Task: estimate the HSE06 ΔSCF on r2SCAN geometries result for the O atom (of those within 4 Å) whose 1s level changes most at an O vacancy (charge +2) in reduced-density amorphous InGaZnO4 (ρ = 5.24 g cm⁻³) (remark: not checked against measurements; a learned potential made the glass; some sites aren't minima in HSE06; most sites include a lasting rearrangement of the glass).
Answer: O 1s binding energy shift scatter (1σ, 32 sites) 0.58 eV